| Compound | Space group | Case | Method | Result | observed |
|---|---|---|---|---|---|
| O6Ru2Ti | #14 | - | r²SCAN | crystal density 6.10 g/cc; E_hull (compound itself excluded from the hull) 12 meV per atom; atomization energy per atom 5.71 eV/atom; electronic density of states at the Fermi level N(E_F) 0.28 per eV per atom | - |
| BaCaSn4 | P-3m1 | - | r²SCAN | crystal density 5.46 g/cc; E_hull (compound itself excluded from the hull) 39 meV per atom; atomization energy per atom 3.44 eV/atom; electronic density of states at the Fermi level N(E_F) 0.07 per eV per atom | - |
| O6TbVZr | #14 | - | r²SCAN | crystal density 6.02 g/cc; E_hull (compound itself excluded from the hull) 115 meV per atom | - |
| Gd2IrO5 | #130 | - | r2SCAN+rVV10 | crystal density 9.57 g/cc; E_hull (compound itself excluded from the hull) 37 meV per atom; atomization energy per atom 6.52 eV/atom; electronic density of states at the Fermi level N(E_F) 0.23 per eV per atom | - |
| MnMoP | #62 | - | r²SCAN | crystal density 7.92 g/cc; E_hull (compound itself excluded from the hull) 9 meV per atom; atomization energy per atom 4.59 eV/atom; electronic density of states at the Fermi level N(E_F) 0.45 per eV per atom | - |
| FeGe2LaRu | #119 | spin-unpolarized | r²SCAN | crystal density 8.11 g/cc; atomization energy per atom 5.00 eV/atom; electronic density of states at the Fermi level N(E_F) 0.505 per eV per atom | - |
| BNaO2 | #122 | - | r²SCAN | crystal density 3.24 g/cc; E_hull (compound itself excluded from the hull) 75 meV per atom; atomization energy per atom 5.60 eV/atom | BNaO2 (R-3c): density = 2464 kg/m³, or 2.464 g/cm³ (298 K) |
| Hf3N6W | #54 | - | r²SCAN | crystal density 10.92 g/cc; E_hull (compound itself excluded from the hull) 21 meV per atom; atomization energy per atom 7.04 eV/atom | - |
| BiHfO6Pa | #12 | - | r²SCAN | crystal density 10.33 g/cc; E_hull (compound itself excluded from the hull) 68 meV per atom; atomization energy per atom 6.66 eV/atom | - |
| FO4Sr2V | #2 | - | r²SCAN | crystal density 4.18 g/cc; E_hull (compound itself excluded from the hull) 40 meV per atom; atomization energy per atom 5.88 eV/atom | - |
| Fe2Ge2Zr | #139 | - | r²SCAN | crystal density 7.51 g/cc; E_hull (compound itself excluded from the hull) 50 meV per atom; atomization energy per atom 4.91 eV/atom; electronic density of states at the Fermi level N(E_F) 0.28 per eV per atom | - |
| AgBi2O6Sb | #14 | - | r2SCAN+rVV10 | crystal density 8.16 g/cc; E_hull (compound itself excluded from the hull) 49 meV per atom; atomization energy per atom 4.09 eV/atom | - |
| As2Au2Ni | #14 | - | r2SCAN+rVV10 | crystal density 11.72 g/cc; E_hull (compound itself excluded from the hull) 75 meV per atom; atomization energy per atom 3.84 eV/atom; electronic density of states at the Fermi level N(E_F) 0.29 per eV per atom | - |
| CrCuF6Sr | #139 | - | r2SCAN+U | crystal density 4.04 g/cc; E_hull (compound itself excluded from the hull) 172 meV per atom; electronic density of states at the Fermi level N(E_F) 0.18 per eV per atom | - |
| Cu2IrO5Sr2 | #58 | - | r²SCAN | crystal density 6.82 g/cc; E_hull (compound itself excluded from the hull) 61 meV per atom; atomization energy per atom 4.92 eV/atom; electronic density of states at the Fermi level N(E_F) 0.14 per eV per atom | - |
| AgBi2RbSn | #156 | - | r²SCAN | crystal density 6.82 g/cc; E_hull (compound itself excluded from the hull) 28 meV per atom; atomization energy per atom 2.48 eV/atom; electronic density of states at the Fermi level N(E_F) 0.14 per eV per atom | - |